{"compound": "GaNbTa2", "space_group": "P4/mmm", "method": "r2SCAN meta-GGA", "ε″ (interband, 3 eV)": 20, "ε″ (interband, 5 eV)": 13}
{"compound": "RbHTeOF4", "space_group": "C2/c", "method": "r2SCAN meta-GGA", "number of 4p electrons per rubidium atom in filled states": 6.0, "centroid of the occupied Rb 4p PDOS (E_VBM = 0) [eV]": -7.74, "number of 1s electrons per hydrogen atom in filled states": 0.3, "centroid of the occupied H 1s PDOS (E_VBM = 0) [eV]": -6.03, "number of 5s electrons per tellurium atom in filled states": 1.5, "centroid of the occupied Te 5s PDOS (E_VBM = 0) [eV]": -7.55}